Simulation summary

a mean-field microkinetic model on optB88-vdW//rev-vdW-DF2 (worse than guessing on published processes) run on thermal ALD of NiAl on Al-terminated NiAl(100) from Ni(CH2CHCH2)Cp, then Al(N(CH3)2)3, then H2, doses: 10 Pa for 2 s then 100 Pa for 10 s then 100 Pa for 10 s, with 5 s purges (remark: this model missed its lab check; growth from the precursor alone may be false; the precursor already loosens a ligand as it lands; the model has no sink for the precursor's carbon, so any that stays limits growth; self-limited growth, with solid C favoured; the amount may depend on the film's assumed reach) finished: net Al GPC at 400 °C = 0.78 atoms/nm², net Ni GPC at 400 °C = 0.95 atoms/nm²
a mean-field microkinetic model on optB88-vdW//rev-vdW-DF2 (worse than guessing on published processes) run on thermal ALD of CuAl on Al/Cu-terminated η2-CuAl(001) (axes b < c < a) from [CuCl]3, then Al(N(CH3)2)3, then H2, doses: 10 Pa for 2 s then 100 Pa for 10 s then 100 Pa for 10 s, with 5 s purges (remark: this model missed its lab check; growth may be false or begin too cold, as the functionals may put it too far downhill; growth from the precursor alone may be false; saturation is unsure, as dense layers rebuild the surface; unlimited, CVD-like growth from an endless supply of gas, off the film's composition, with solid C favoured; the amount may depend on the film's assumed reach; the co-reactant alone keeps depositing its own metal) finished: net Al GPC at 200 °C = 160 atoms/nm², net Cu GPC at 200 °C = 66 atoms/nm², net Al GPC at 300 °C = 95000 atoms/nm², net Cu GPC at 300 °C = 78 atoms/nm², net Al GPC at 400 °C = 3.6e+06 atoms/nm², net Cu GPC at 400 °C = 82 atoms/nm²
a mean-field microkinetic model on RPBE//rev-vdW-DF2 (worse than guessing on published processes) run on thermal ALD of CoAl on Al/Co-terminated CoAl(110) from Co(acac)3, then Al(CH3)2Cl, then H2, doses: 10 Pa for 2 s then 100 Pa for 10 s then 100 Pa for 10 s, with 5 s purges, acac: acetylacetonate (remark: this model missed its lab check; the model has no sink for the precursor's carbon, so any that stays limits growth; no growth of CoAl; that may be false, as this functional puts deposition too far uphill) finished: net Al GPC at 300 °C = 0.0063 atoms/nm²
a mean-field microkinetic model on rev-vdW-DF2 (worse than guessing on published processes) run on thermal ALD of RuAl on Al-terminated RuAl(100) from Ru(acac)2(CO)2, then Al(CH3)3, then H2, doses: 10 Pa for 2 s then 100 Pa for 10 s then 100 Pa for 10 s, with 5 s purges, acac: acetylacetonate (remark: this model missed its lab check; the precursor already loosens a ligand as it lands; the model has no sink for the precursor's carbon, so any that stays limits growth; saturation is unsure, as dense layers rebuild the surface; no growth of RuAl, with solid C favoured; that may be false, as this functional puts deposition too far uphill) finished: net Al GPC at 100 °C = 0.00 atoms/nm², net Ru GPC at 100 °C = 0.00 atoms/nm²
a mean-field microkinetic model on optB88-vdW//rev-vdW-DF2 (worse than guessing on published processes) run on thermal ALD of CuAl2 on Al/Cu-terminated θ-CuAl2(101) from Cu(dmap)2, then AlH(CH3)2, doses: 10 Pa for 2 s then 100 Pa for 10 s, with 5 s purges, dmap: 1-dimethylamino-2-propoxide (remark: this model missed its lab check; the precursor already loosens a ligand as it lands; the model has no sink for the precursor's carbon, so any that stays limits growth; saturation is unsure, as dense layers rebuild the surface; the cycles deposit an excess of the co-reactant's metal, off the film's composition, with solid Al2O3 favoured; the co-reactant alone keeps depositing its own metal) finished: net Al GPC at 300 °C = 2500 atoms/nm², net Cu GPC at 300 °C = 1.3 atoms/nm², net Al GPC at 400 °C = 26000 atoms/nm², net Cu GPC at 400 °C = 1.3 atoms/nm²
a mean-field microkinetic model on r2SCAN+rVV10//rev-vdW-DF2 (worse than guessing on published processes) run on thermal ALD of Ni2Al3 on Al-terminated Ni2Al3(10-11) from Ni(Me-amd)2, then Al(CH3CH(CH2)CH3)3, doses: 10 Pa for 2 s then 100 Pa for 10 s, with 5 s purges, Me-amd: N,N'-dimethylacetamidinate (remark: this model missed its lab check; growth from the precursor alone may be false; the precursor already loosens a ligand as it lands; the model has no sink for the precursor's carbon, so any that stays limits growth; saturation is unsure, as dense layers rebuild the surface; no growth of Ni2Al3, with solid C favoured; that may be false, as this functional puts deposition too far uphill; the co-reactant alone keeps depositing its own metal) finished: net Al GPC at 200 °C = 0.00 atoms/nm², net Ni GPC at 200 °C = 0.00 atoms/nm²